monoclinic AlBaO5Ta in C2/c
functional: r²SCAN + SOC
valence-band spin splitting Δv: 0.00 meV
valence-band linear Rashba/Dresselhaus spin-splitting coefficient: 0.00 eV Å
conduction-electron spin splitting: 0.00 meV
spin-splitting coefficient αCB: 0.00 eV Å

hexagonal Mg2O8V3 in P63mc
functional: HSE06
maximum absolute site-projected moment within V spheres: 0.80 Bohr magnetons

hexagonal AlNa3Sb4Sr3 in P63mc
functional: r²SCAN+rVV10
n(Al 3p) per atom summed over filled states: 2.2
n(Sb 5s) per atom summed over filled states: 1.7
occupied Sb 5s band center relative to the valence band maximum: -8.62 eV
n(Sb 5p) per atom summed over filled states: 4.6
occupied Sb 5p band center relative to the valence band maximum: -1.54 eV

tetragonal CrRh4Ti5 in P4/mmm
functional: r2SCAN
n(Ti 3d) per atom summed over filled states: 2.8
occupied Ti 3d band center relative to the Fermi level: -2.56 eV
n(Cr 3d) per atom summed over filled states: 5.3
occupied Cr 3d band center relative to the Fermi level: -1.52 eV
n(Rh 4d) per atom summed over filled states: 8.3
occupied Rh 4d band center relative to the Fermi level: -3.67 eV

DyNiGa4 in Cmcm
functional: r2SCAN
avg. Bader vol. (Dy): 16.6 Å3
avg. Bader vol. (Ni): 14.4 Å3
avg. Bader vol. (Ga): 17.3 Å3

orthorhombic Ba4Cd3Gd2S10 in Cmc21
functional: HSE06
calculated band gap: 2.73 eV

orthorhombic CsGaSnTe3 in Cmcm
functional: r²SCAN+rVV10
g(EF): 0.056 per eV per atom

orthorhombic F3InSn in Cmc21
functional: r²SCAN+rVV10 shifted to the HSE06 gap
refractive index in the long-wavelength limit: 2.14
optical permittivity ε_opt: 4.59
refractive index at 589 nm: 2.32
double refraction at long wavelengths: 0.225
birefringence value (Δn) at λ = 589 nm: 0.354
Abbe number Vd: 7.3

orthorhombic O6Si2Ti in Pbca
functional: r2SCAN
avg. Bader vol. (Ti): 7.0 Å3
avg. Bader vol. (Si): 2.7 Å3
avg. Bader vol. (O): 15.2 Å3

orthorhombic Al10Fe2Mg in Cmcm
functional: r2SCAN
avg. Bader vol. (Mg): 6.5 Å3
avg. Bader vol. (Fe): 28.6 Å3
avg. Bader vol. (Al): 13.4 Å3

K2TmYO4 in P2/m
functional: r2SCAN
volume: 15.7 Å^3/atom

tetragonal FeVZn2 in I4/mmm
functional: r2SCAN
plasma energy ħω_p: 3.61 eV
root mean square (RMS) electron velocity on the Fermi surface: 3.66 ×10⁵ m/s
interconnect figure of merit ρλ: 15.8 ×10⁻¹⁶ Ω m²
smallest principal plasma frequency: 3.05 eV
ħω_p (max): 3.86 eV
ρλ along the most favorable axis: 14.1 ×10⁻¹⁶ Ω m²